crystal	system	method	remark	result
4-atom In cluster on the clean buckled-dimer Ge(100)-p(2×2) surface	lowest-energy flat-lying configuration	r2SCAN+rVV10	-	shortest In-In bond length in the cluster 2.95 Å; nearest-neighbour distance to surface Ge 2.75 Å; overall charge state of the cluster from Bader charge analysis 1.34 e; total Hirshfeld spin moment of the cluster 0.0 Bohr magnetons; binding energy of the cluster to the surface, relative to the free cluster in the same frozen geometry (positive if bound) 7.72 eV
In_6/GaAs(110) (clean surface)	lowest-energy flat-lying configuration	r2SCAN+rVV10	the flat form isn't level	shortest In-In bond length in the cluster 2.92 Å; nearest-neighbour distance to surface Ga 2.72 Å; overall charge state of the cluster from Bader charge analysis 1.65 e; total Hirshfeld spin moment of the cluster 0.0 Bohr magnetons; binding energy of the cluster to the surface, relative to the free cluster in the same frozen geometry (positive if bound) 7.28 eV